{"compound": "rutile cell of 8 TiO2 formula units in which hafnium replaces 1 of the titanium atoms", "system": "(101) layer lattice-matched to MoO2 by in-plane strain, P1 symmetry, axes labeled as in ideal rutile", "method": "r2SCAN+rVV10", "remark": "not checked against measurements; for one orientation of the dopants", "cell length a [angstrom]": 4.635, "b lattice parameter [angstrom]": 4.848, "unit-cell edge length c [angstrom]": 2.963, "Vf.u. [Å³]": 33.26, "maximum deviation of the cell angles from 90° [°]": 2.0}
{"compound": "low-density a-InGaZnO4 (ρ = 5.24 g/cm³)", "system": "O atom (bonded to 1 Ga and 2 Zn at 1.79 to 1.96 Å), defect-free, melt-quenched sample 1", "method": "r2SCAN with semicore states", "remark": "such values missed their lab check; a learned potential made the glass; the sign means little, as η is near 1", "¹⁷O quadrupole coupling C_Q (eQV_zz/h) [MHz]": 4.74}
{"compound": "reaction C2F3I(g) → CFICF(g) + F(g)", "system": "parent molecule: trifluoroiodoethylene", "method": "r2SCAN-D4//ωB97X-D3(BJ)", "remark": "not checked against measurements", "ΔE_diss(0 K) [eV]": 5.24}
{"compound": "bulk ZnF2", "space_group": "P42/mnm", "system": "etch reaction ZnF2(s) + HBr(g) → ZnFBr(g) + HF(g)", "method": "RPBE//r2SCAN+rVV10", "remark": "only r2SCAN+rVV10 has a lab check's verdict", "overall reaction energy per atom removed [eV]": 0.48}